Calculated properties

We ran LAK on r2SCAN geometries on an O atom (bonded to 2 Ga and 1 Zn; 3.35 Å from the defect) at an O vacancy holding one H (charge +1; as H on metal; the missing O was bonded to 2 In and 1 Zn; nearest metals In at 2.0 Å, In at 2.1 Å, Zn at 2.2 Å, Zn at 3.1 Å and Ga at 3.2 Å) in InGaZnO₄ (amorphous, low density, 5.24 g/cm³) (remark: such values missed their lab check; a learned potential made the glass) and found that its ¹⁷O NMR quadrupolar coupling parameter C_Q is 4.49 MHz.